crystal, system, method, remark, ¹⁷O quadrupole coupling C_Q (eQV_zz/h) [MHz]
amorphous InGaZnO4 of low density (4.75 g/cm³), "O atom (bonded to 3 In; 3.35 Å from the defect) at an O vacancy (charge +2; the missing O was bonded to 3 In; nearest metals In at 2.2 Å, In at 2.3 Å, In at 2.6 Å, Ga at 3.3 Å and Zn at 3.7 Å)", LAK on r²SCAN geometries, such values missed their lab check; a learned potential made the glass; includes a lasting rearrangement of the glass, 5.40